First-principles data

Within GGA-PBEsol, the band of the bend of OH bonded to Si (mixed with the Si-O stretch of O bonded to Mg and Si; one mode per cell) at the reacting site after the step O-SiMe3* + MgCp2 → O-Mg(C5H5)* + Si(C5H5)Me3 (earlier: SiMe3(NMe2) binds at O-H and loses NMe2 as HNMe2) on alpha-cristobalite SiO2 (101) surface carrying 4.9 × 10¹⁴ single silanols/cm² (1.6 nm² cell) (remark: not checked against measurements; the product may have lower forms) is found to have an infrared intensity per cell for polarization perpendicular to the surface of 53 km/mol.